compound; symmetry; system; theory; remark; result
rhombohedral HfTaNb2C4; No. 160; O dopant on a C site (next to 3 Hf and 3 Nb), 1/16 substitution; r2SCAN; -; D(E) averaged from about 0.4 eV below to about 0.4 eV above EF 0.274 states/eV per atom
YbHg; Pm-3m; (110) surface, 13.0 Å film; PBEsol; doubtful; D(E) averaged from about 0.2 eV below to about 0.2 eV above EF 1.987 states/eV per atom